Computed values

Calculations on Sn3C2Ge (P3m1) (at 6 GPa) with r2SCAN+rVV10 yield a volume per atom of 18 Å3/atom.
Calculations on orthorhombic TiTaAl6 (Cmmm, #65) with PET-MAD-S 1.6 (machine-learned potential) yield a B_0 of 112 GPa.
With DFT (LDA), we obtain for orthorhombic Sc3RuC4 (Immm, #71) a formation energy per atom of -0.6 eV atom⁻¹.
With DFT-PBEsol, we obtain for monoclinic GeSi5C5Sn (Pm, #6) (biaxially strained by -1% in the (001) plane) a density of states within about 0.4 eV of the Fermi energy of 0.121 states/eV per atom, a strain energy per atom of 2.691 meV atom⁻¹ and an average in-plane stress (σ_xx + σ_yy)/2 (tensile > 0) of -3.246 GPa.
Calculations on tetragonal tantalum tetratelluride (P4/mcc, #124) with optB88-vdW yield an elastic stiffness coefficient c44 of 18.19 GPa, a Poisson's ratio (Voigt–Reuss–Hill average) of 0.239, a speed of sound (longitudinal, polycrystalline) of 3.022 km s⁻¹, a transverse sound velocity v_t of the polycrystalline aggregate of 1.770 km s⁻¹ and a Debye temperature (elastic) of 185.5 K.
Calculations on tetragonal MnFePtNi5 (P4/mmm, #123) with MACE-MPA-0 (machine-learned potential) yield an elastic stiffness coefficient c44 of 127.2 GPa, a Poisson's ratio (Voigt–Reuss–Hill average) of 0.293, a speed of sound (longitudinal, polycrystalline) of 5.603 km s⁻¹, a transverse sound velocity v_t of the polycrystalline aggregate of 3.033 km s⁻¹ and a Debye temperature (elastic) of 440.3 K.
With DFT-PBE, we obtain for rhombohedral SnHgS2 (R3m, #160) (remark: doubtful: it includes the strain energy of another functional's geometry) a formation energy per atom of -0.3 eV atom⁻¹.
With PBE+D3(BJ), we obtain for GeSSe (P-3m1) (+0.75% biaxial strain in the (0001) plane) a strain perpendicular to the (0001) plane of -0.676 %.